Computed values

At the HISS level, a near-interface oxygen interstitial in SiO2/4H-SiC(11-20) (3.5 Å into the amorphous SiO2 from interface 1, bonded to 1 O + 1 Si at charge +1, bonded to 2 Si at charge -2) (remark: one site in one model; a metastable level in HSE06; the defect moves or rebonds away from this site; not converged with the cell's size; the same calculation in HSE06 missed its lab check) shows a transition level above valence band of 4H-SiC (0/-1) of 1.78 eV.